Simulation summary

Formula; Symmetry; Case; Functional; Remark; Result
Nb3WSi2C6; P3m1; -; r²SCAN; -; density of states within about 0.4 eV of the Fermi level 0.407 states/eV per atom
Ba5Ta4O15; P-3m1; Re substituting for Ta (3-fold site), 1 in 4; LDA; doubtful: the moment doesn't fit the electron count, so bands are partly filled on this k-mesh; "net spin moment of the cell 1.874 μB; largest spin moment on one atom 1.055 μB"
K2Ti2O5; No. 12; P substitutional on O (next to 1 Ti), 1 of 20 replaced; RS-DDH; doubtful; calculated widest gap near the Fermi level 2.690 eV
BaPd3Ge; No. 74; Ag substitutional on Pd (site 2 of 2), 1 of 18 replaced; GGA-PBEsol; -; substitution energy 0.74 eV
USi(010); No. 62; d_slab = 7.0 Å; GGA-PBEsol; doubtful: the result may have an error that comes from the set-up or the analysis; largest spin moment on one atom 0.890 μB
SnPbGe10S2Se10; Cm; -; SCAN+rVV10; -; volume 23.2 Å³/atom
LaAu2GaSi; No. 129; -; r²SCAN+SOC; -; density of states within about 0.4 eV of the Fermi level 0.353 states/eV per atom
Rh2P2SeS; P21; -; r²SCAN; -; "median energy of the optical transitions 3.483 eV; energy of mixing from RhPSe and RhPS in the P213 structure 14.19 meV/atom"
Ti4PtZn; P4/mmm; (101) surface, 8.9 Å film; r²SCAN+SOC; -; work function 3.18 eV
Ti2Al(10-10); No. 194; d_slab = 11.7 Å; LDA; doubtful: it includes the strain energy of another functional's geometry; surface energy 2.53 J/m2
delafossite AgInO2; R-3m; W substituting for Ag, 1 in 7; GGA-PBEsol; -; substitution energy 2.16 eV
Nb2MoVS8; No. 187; -; r²SCAN+D3(BJ); -; energy of formation -1.17 eV/atom
LiAlO2; I41/amd; Cd substituting for Al, 1 in 10; BEEF-vdW; -; "calculated widest gap near the Fermi level 4.861 eV; calculated gap between filled and empty levels 0.136 eV"
delta-AuSn; -; Ag substitutional on Au, 12.5% Ag substitution; r²SCAN; -; "lattice constant a 4.360 Å; lattice constant c 5.604 Å; mean distance from the doped site to its 8 nearest neighbours 2.874 Å; change in volume per atom 0.093 %"
Cu2HgSiSe4; Pmn21; Tl substituting for Hg, 1 in 4; HSE; doubtful: it includes the strain energy of another functional's geometry; substitution energy 0.62 eV
ZrTaW4; No. 186; -; BLYP; -; density of states within about 0.4 eV of the Fermi level 0.662 states/eV per atom
Ni5Ga2Si(100); No. 139; d_slab = 9.1 Å; GGA-PBEsol; -; density of states within about 0.2 eV of the Fermi level 0.753 states/eV per atom
SnSi4C(100); No. 44; d_slab = 7.1 Å; r²SCAN; -; surface energy 1.10 J/m2
LaIrPtSi2(100); No. 129; d_slab = 6.3 Å; HSE; doubtful: it includes the strain energy of another functional's geometry; surface energy 1.72 J/m2
Ga2SeS; Imm2; sheet, 2 layers; vdW-DF2; -; mean electron mass 0.18 m_e
RbNaPb2As2(11-20); No. 156; d_slab = 4.3 Å; AM05; doubtful: it includes the strain energy of another functional's geometry; surface energy 0.32 J/m2
CaMnCl6; No. 5; -; rVV10; doubtful; hole mass (harmonic mean over directions) 2.592 m_e
4Ha-TaSe2; -; sheet, 4-layer; rev-vdW-DF2; -; density of states within about 0.2 eV of the Fermi level 0.809 states/eV per atom
KCrS2O8; No. 147; Se substitutional on S, 1 of 6 replaced; PBEsol+DMFT; -; "largest lasting moment of a d shell in the paramagnet 2.930 μB; largest instantaneous moment of a d shell 3.064 μB"